{"formula": "Al₂B₂CaO₇", "sg": "R32, no. 155", "xc": "N12", "energy of formation [eV/atom]": -2.9}
{"formula": "Hg₅Se₃Te₂", "sg": "R3m, no. 160", "xc": "DFT-LDA", "remark": "doubtful: it includes the strain energy of another functional's geometry", "energy of formation [eV/atom]": -0.1}
{"formula": "intermetallic Ta₂Mo₃", "sg": "I4/mmm, no. 139", "xc": "HSE", "energy of formation [eV/atom]": -0.2}
{"formula": "Mg₂CdZnO₄ (magnesium cadmium zinc oxide)", "sg": "P4̄2m, no. 111", "xc": "r²SCAN", "energy of formation [eV/atom]": -2.1}
{"formula": "intermetallic YLuZnIn", "sg": "I4/mmm, no. 139", "xc": "rVV10", "remark": "doubtful: it includes the strain energy of another functional's geometry", "energy of formation [eV/atom]": -0.4}
{"formula": "Ge3Sn", "sg": "R3m", "xc": "OFR2", "remark": "doubtful: it includes the strain energy of another functional's geometry", "energy of formation [eV/atom]": 0.0}
{"formula": "intermetallic Pd₃PtAl₈", "sg": "Pm3̄m, no. 221", "xc": "PET-OMAD-S (machine-learned potential)", "energy of formation [eV/atom]": -0.7}
{"formula": "intermetallic TaNiGa", "sg": "P6̄2m, no. 189", "xc": "r²SCAN", "energy of formation [eV/atom]": -0.4}
{"formula": "Pb₂CdSnS₄ (lead cadmium tin sulfide)", "sg": "Pmm2, no. 25", "xc": "GGA-PBEsol", "energy of formation [eV/atom]": -0.5}
{"formula": "Sr₂TiPbO₆ (strontium titanium lead oxide)", "sg": "Fm3̄m, no. 225", "xc": "GGA-PBEsol", "energy of formation [eV/atom]": -2.5}
{"formula": "CoIr₂Si₆ (cobalt iridium silicide)", "sg": "P3̄m1, no. 164", "xc": "DFT-LDA", "remark": "doubtful: it includes the strain energy of another functional's geometry", "energy of formation [eV/atom]": -0.5}
{"formula": "KRhO₂ (potassium rhodium oxide)", "sg": "R3m, no. 160", "xc": "revTPSS", "energy of formation [eV/atom]": -1.0}
{"formula": "ScLa2Al2", "sg": "Cmmm", "xc": "GGA-PBEsol", "energy of formation [eV/atom]": -0.2}
{"formula": "intermetallic Ta₅In₃", "sg": "Cmmm, no. 65", "xc": "PET-OMat-S (machine-learned potential)", "energy of formation [eV/atom]": 0.1}
{"formula": "K₂LiNaTe₄Zn₂", "sg": "C222, no. 21", "xc": "PET-OMAD-S (machine-learned potential)", "energy of formation [eV/atom]": -0.8}
{"formula": "CaTi2O4-type magnesium aluminate", "experimental value": "MgAl2O4 (spinel, Fd-3m): formation enthalpy -2310.4 kJ/mol (298 K)", "xc": "WC", "remark": "doubtful: it includes the strain energy of another functional's geometry", "energy of formation [eV/atom]": -3.0}
{"formula": "AuCuGe₂La₂Zn₄", "sg": "Amm2, no. 38", "xc": "GGA-PBEsol", "energy of formation [eV/atom]": -0.5}
{"formula": "BrHTeTi", "sg": "R3m, no. 160", "xc": "r2SCAN+D3(BJ)-ATM+SOC", "energy of formation [eV/atom]": -0.9}
{"formula": "Sn₈PbGe (tin lead germanide)", "sg": "P4/m, no. 83", "xc": "MS-PBEl", "energy of formation [eV/atom]": 0.1}
{"formula": "HfMoN", "sg": "P4/nmm", "xc": "optB88-vdW", "energy of formation [eV/atom]": -1.4}
{"formula": "SnZn4Se5", "sg": "I-4m2", "xc": "optB88-vdW", "remark": "doubtful: it includes the strain energy of another functional's geometry", "energy of formation [eV/atom]": -0.6}
{"formula": "AsBrS", "sg": "P1̄, no. 2", "xc": "rVV10", "energy of formation [eV/atom]": -0.5}
{"formula": "SrO4", "sg": "P2/m", "xc": "r2SCAN+D3(BJ)", "energy of formation [eV/atom]": -1.0}
{"formula": "TlScTe2", "sg": "R3m", "xc": "GGA-PBEsol", "energy of formation [eV/atom]": -0.9}
{"formula": "YPdAlSi₂ (yttrium palladium aluminum silicide)", "sg": "I4̄m2, no. 119", "xc": "r²SCAN", "energy of formation [eV/atom]": -0.8}
{"formula": "Ti₂IrN (titanium iridium nitride)", "sg": "R3̄m, no. 166", "xc": "r2SCAN+SOC", "energy of formation [eV/atom]": -1.3}
{"formula": "SrScAgTe₃ (strontium scandium silver telluride)", "sg": "Cmcm, no. 63", "xc": "BLYP", "energy of formation [eV/atom]": -1.2}
{"formula": "Ba₂Cd₄GeSi₃Sr₂", "sg": "I4mm, no. 107", "xc": "DFT-LDA", "energy of formation [eV/atom]": -0.5}
{"formula": "Ge5SSe3Te", "sg": "I4mm", "xc": "r2SCAN+SOC", "energy of formation [eV/atom]": -0.1}
{"formula": "Y2AgHgGa4Al2", "sg": "C222", "xc": "HSE", "energy of formation [eV/atom]": -0.5}
{"formula": "C₃Si₂Sn₅", "sg": "Cm, no. 8", "xc": "DFT-LDA", "energy of formation [eV/atom]": 0.7}
{"formula": "Al₃InTe₄ (aluminum indium telluride)", "sg": "I4̄2m, no. 121", "xc": "GGA-PBEsol", "energy of formation [eV/atom]": -0.1}